Calculated properties

According to PBEsol, Rh2CoBi (space group I4/mmm) (spins up-up-down) has an average nearest-neighbour interatomic distance of 2.741 Å.
According to r2SCAN, LaAu4Al3 (space group P4/mmm, no. 123) has an average DOS within approximately ±0.2 eV of the Fermi level of 0.492 states/eV per atom.
According to PBEsol, BeHg3SeTe3 (space group Amm2, no. 38) has a polycrystalline shear modulus in the Voigt-Reuss-Hill approximation of 17.48 GPa, an E_VRH of 46.70 GPa, a VRH Poisson's ratio of 0.336, a polycrystalline longitudinal elastic wave velocity v_l of 3.075 km/s, an isotropic aggregate V_S of 1.528 km/s and a θ_D from the mean sound velocity of 164.8 K.
At the MS2 level, LaGaO3 (space group Pm-3m) shows a calculated E_g (direct) of 3.816 eV. When LaGaO3 (orthorhombic perovskite, Pnma) is measured, the band gap is 4.4 eV.